Computed values

When Rb2Tl2CdF6 (C2/m) is calculated with r2SCAN meta-GGA, the nearest neighbours (Cd–F) is 2.23 Å, the nearest neighbours (Tl–F) is 2.59 Å and the nearest neighbours (Rb–F) is 2.76 Å.

We ran r2SCAN meta-GGA on CeAuGe (P6_3mc) and found that its nearest neighbours (Au–Ge) is 2.60 Å and its nearest neighbours (Ce–Ge) is 3.16 Å.

We ran r2SCAN meta-GGA on HfPtCuIn (F-43m) and found that its nearest neighbours (Cu–In) is 2.80 Å, its nearest neighbours (Hf–Pt) is 2.80 Å and its nearest neighbours (Pt–In) is 2.80 Å.

We ran r2SCAN meta-GGA on LaPd2GeP (I4mm) and found that its nearest neighbours (Ge–P) is 2.40 Å, its nearest neighbours (Pd–P) is 2.50 Å and its nearest neighbours (La–P) is 3.24 Å.

When HfFeIn5 (P4/mmm) is calculated with r2SCAN meta-GGA, the nearest neighbours (Fe–In) is 2.70 Å, the nearest neighbours (In–In) is 2.99 Å and the nearest neighbours (Hf–In) is 3.14 Å.

When Cs2KTlO3 (C2/m) is calculated with r2SCAN+rVV10, the nearest neighbours (Tl–O) is 2.12 Å, the nearest neighbours (K–O) is 2.54 Å and the nearest neighbours (Cs–O) is 2.75 Å.

We ran r2SCAN meta-GGA on Sc2Fe5C4 (Fmmm) and found that its nearest neighbours (Fe–C) is 1.89 Å and its nearest neighbours (Sc–C) is 2.50 Å.

We ran r2SCAN meta-GGA on Zr3Cu4Si6 (I4/mmm) and found that its nearest neighbours (Si–Si) is 2.30 Å, its nearest neighbours (Cu–Si) is 2.31 Å and its nearest neighbours (Zr–Si) is 2.76 Å.

When Ba3Pd2ThO9 (P-3m1) is calculated with r2SCAN meta-GGA, the nearest neighbours (Pd–O) is 1.97 Å, the nearest neighbours (Th–O) is 2.24 Å and the nearest neighbours (Ba–O) is 2.75 Å.

We ran r2SCAN meta-GGA on ZrTiRh2 (P4/mmm) and found that its nearest neighbours (Ti–Rh) is 2.62 Å and its nearest neighbours (Zr–Rh) is 2.93 Å.

We ran r2SCAN meta-GGA on Ba2Pt2Ag (Immm) and found that its nearest neighbours (Pt–Ag) is 2.82 Å and its nearest neighbours (Ba–Pt) is 3.24 Å.

We ran r2SCAN+rVV10 on C24H18Cl2N4O2 (P-1) and found that its nearest neighbours (H–O) is 0.98 Å, its nearest neighbours (H–N) is 1.07 Å, its nearest neighbours (C–H) is 1.08 Å, its nearest neighbours (C–N) is 1.30 Å, its nearest neighbours (C–C) is 1.37 Å and its nearest neighbours (H–Cl) is 2.08 Å.

When Mn5Co24 (I-43m) is calculated with r2SCAN meta-GGA, the nearest neighbours (Co–Co) is 2.26 Å and the nearest neighbours (Mn–Co) is 2.49 Å.

We ran r2SCAN meta-GGA on BaCaMg2Ga2 (P-3m1) and found that its nearest neighbours (Mg–Ga) is 2.82 Å, its nearest neighbours (Ca–Mg) is 3.19 Å and its nearest neighbours (Ba–Ga) is 3.74 Å.

When TlMnPuCl6 (P-31c) is calculated with r2SCAN+U, the nearest neighbours (Mn–Cl) is 2.56 Å, the nearest neighbours (Pu–Cl) is 2.74 Å and the nearest neighbours (Tl–Cl) is 3.21 Å.

We ran r2SCAN meta-GGA on ScNi2Al (P63/mmc) and found that its nearest neighbours (Ni–Ni) is 2.29 Å, its nearest neighbours (Ni–Al) is 2.48 Å and its nearest neighbours (Sc–Ni) is 2.54 Å.

When AuGe2Te2 (C2/c) is calculated with r2SCAN+rVV10, the nearest neighbours (Au–Ge) is 2.59 Å and the nearest neighbours (Ge–Te) is 2.70 Å.

When Cu2AuIn4 (R-3m) is calculated with r2SCAN meta-GGA, the nearest neighbours (Cu–Au) is 2.60 Å and the nearest neighbours (Cu–In) is 2.67 Å.

When Pd5Ag2Au4 (P-1) is calculated with r2SCAN meta-GGA, the nearest neighbours (Ag–Au) is 2.81 Å and the nearest neighbours (Pd–Au) is 2.82 Å.

We ran r2SCAN+U on Ba7Ca2Mn3Cr2O20 (C2/m) and found that its nearest neighbours (Cr–O) is 1.66 Å, its nearest neighbours (Mn–O) is 1.85 Å, its nearest neighbours (Ca–O) is 2.18 Å and its nearest neighbours (Ba–O) is 2.67 Å.

When Cs2HgWCl6 (R-3m) is calculated with r2SCAN+U+rVV10, the nearest neighbours (W–Cl) is 2.40 Å, the nearest neighbours (Hg–Cl) is 3.43 Å and the nearest neighbours (Cs–Cl) is 3.59 Å.

When YZn3 (Cmcm) is calculated with r2SCAN meta-GGA, the nearest neighbours (Zn–Zn) is 2.65 Å and the nearest neighbours (Y–Zn) is 2.97 Å.

When YV2Co10 (Immm) is calculated with r2SCAN meta-GGA, the nearest neighbours (V–V) is 2.23 Å, the nearest neighbours (Co–Co) is 2.32 Å and the nearest neighbours (Y–Co) is 2.97 Å.

We ran r2SCAN meta-GGA on LaAg3Zn2 (P6/mmm) and found that its nearest neighbours (Ag–Zn) is 2.70 Å and its nearest neighbours (La–Zn) is 3.28 Å.

When RbCeVO5 (C2/c) is calculated with r2SCAN meta-GGA, the nearest neighbours (V–O) is 1.71 Å, the nearest neighbours (Ce–O) is 2.10 Å and the nearest neighbours (Rb–O) is 2.75 Å.

When Au6ZnGa (P-1) is calculated with r2SCAN meta-GGA, the nearest neighbours (Au–Ga) is 2.58 Å and the nearest neighbours (Au–Zn) is 2.60 Å.

When CaScZn2 (P4/mmm) is calculated with r2SCAN meta-GGA, the nearest neighbours (Ca–Zn) is 3.01 Å and the nearest neighbours (Sc–Zn) is 3.01 Å.

When Ca2SbAs2 (P4/mbm) is calculated with r2SCAN+rVV10, the nearest neighbours (Ca–As) is 2.92 Å and the nearest neighbours (Sb–As) is 2.94 Å.

When NaYPd6O8 (Pm-3) is calculated with r2SCAN meta-GGA, the nearest neighbours (Pd–O) is 2.04 Å, the nearest neighbours (Y–O) is 2.41 Å and the nearest neighbours (Na–O) is 2.58 Å.

When C5H7N3O2S (P2_1/c) is calculated with r2SCAN+rVV10, the nearest neighbours (H–O) is 1.01 Å, the nearest neighbours (H–N) is 1.03 Å, the nearest neighbours (C–H) is 1.09 Å, the nearest neighbours (C–O) is 1.21 Å, the nearest neighbours (C–N) is 1.31 Å and the nearest neighbours (C–S) is 1.67 Å.

When Na3TlBi2Se6 (C2/m) is calculated with r2SCAN+rVV10, the nearest neighbours (Tl–Se) is 2.87 Å, the nearest neighbours (Bi–Se) is 2.94 Å and the nearest neighbours (Na–Se) is 2.98 Å.

When YZn4Ga3 (P4/mmm) is calculated with r2SCAN meta-GGA, the nearest neighbours (Ga–Ga) is 2.38 Å, the nearest neighbours (Zn–Ga) is 2.51 Å and the nearest neighbours (Y–Ga) is 3.20 Å.